At the optB86b-vdW level, a parallel bilayer of CdI2-type ZnI2 midway between AbC AbC and AbC BcA stacking (stacking sequence read from the bottom up, capital letters denote anions) (remark: not checked against measurements; sensitive to the choice of valence shells) shows an energy relative to AbC AbC stacking of 17.48 meV per unit cell and an interlayer spacing between the facing atomic planes of 3.622 Å.